| crystal | space group | functional | result |
|---|---|---|---|
| AlSiCN | #156 | HSE06 | calculated min. direct gap 5.37 eV; bandgap calculated with spin–orbit coupling (SOC) 4.41 eV |
| CsLiCeS3 | #11 | HSE06 | calculated min. direct gap 2.33 eV; bandgap calculated with spin–orbit coupling (SOC) 2.14 eV |
| LiPb2InI6 | #146 | r2SCAN+rVV10 | calculated min. direct gap 2.17 eV; bandgap calculated with spin–orbit coupling (SOC) 1.08 eV |
| Ca2RhTiO6 | #14 | HSE06 | calculated min. direct gap 1.42 eV |